DFT results

monoclinic Ga2O3, N_O defect, charge +2, spin 1/2, on the O site with 3 Ga at a mean 1.91 Å, about C1 symmetry, nucleus: Ga with 3 O at 1.81 to 1.84 Å and 1 N at 1.95 Å, 1.95 Å from the atom with the most spin
functional: DD-PBE0 on HSE06 geometries
remark: the isotropic part lacks core polarization
⁶⁹Ga isotropic hyperfine coupling: -86.9 MHz
⁶⁹Ga anisotropic hyperfine parameter b (A∥ = a + 2b): 3.25 MHz

wurtzite GaN in P63mc, interstitial F next to interstitial H, charge +1, spin 1/2, about C1 symmetry, nucleus: Ga with 4 N at 1.89 to 1.94 Å, 1.89 Å from the atom with the most spin
functional: DD-PBE0 on HSE06 geometries
remark: a lower, rearranged state exists; the isotropic part lacks core polarization
⁶⁹Ga isotropic hyperfine coupling: -83.5 MHz
⁶⁹Ga anisotropic hyperfine parameter b (A∥ = a + 2b): -2.11 MHz

indium gallium zinc oxide InGaZnO4 in P2/m, O_i defect, Ga and Zn ordered in rows, charge -1, spin 1/2, about Cs symmetry, nucleus: Ga with 5 O at 1.90 to 1.94 Å, 1.92 Å from the atom with the most spin
functional: r²SCAN on HSE06 geometries
remark: this charge is never the stable one; the state is in doubt; the isotropic part lacks core polarization; in a test radical the isotropic part was over 25% off the all-electron value
⁶⁹Ga isotropic hyperfine coupling: -52.2 MHz
⁶⁹Ga anisotropic hyperfine parameter b (A∥ = a + 2b): 1.43 MHz